Calculated properties

Crystal  Symmetry  Method  Remark  Result  experiment
Cs2PbAt2Cl2  I4/mmm  r²SCAN+rVV10  -  nearest neighbours (Pb–Cl) 2.83 Å; nearest neighbours (Pb–At) 3.27 Å; nearest neighbours (Cs–Cl) 3.71 Å  -
scandium indium chromium oxide (ScIn2CrO6)  R3  HSE06  -  sizes of the largest moments within atomic spheres (Cr) 2.49 μB  -
PrNdS2F2  P4mm  HSE06  4f levels left out  computed band gap 2.16 eV  -
Y-Sc-In compound YSc5In4  P4/mmm  r2SCAN  -  bulk modulus 65 GPa  -
BiHgOS  C2  HSE06  -  computed band gap 2.48 eV  -
Ni-Ir-Pd compound Ni2IrPd  P4/mmm  r2SCAN  -  absorption of a small sphere in water (400 to 700 nm) 10 μm²/μm³; absorption of a small sphere in water (700 to 1350 nm) 1.9 μm²/μm³  -
calcium copper sulfide (CaCu2S2)  Pnma  r2SCAN  -  formation energy -1.06 eV/atom  -
zinc manganese fluoride (ZnMnF4)  P21/c  r²SCAN+U  -  Neel temperature 22 K; mean field temperature 36 K; Curie Weiss temperature -35 K; magnon bandwidth 3.8 meV; fastest magnon speed 1.6 km/s; slowest magnon speed 0.67 km/s  Mn0.5Zn0.5F2 (alloy, P42/mnm): Néel temperature 21 K (single crystal, neutron scattering); Mn0.5Zn0.5F2 (alloy, rutile, P42/mnm): Curie-Weiss temperature -49.5 K (Curie-Weiss fit 76-295 K, magnetic susceptibility)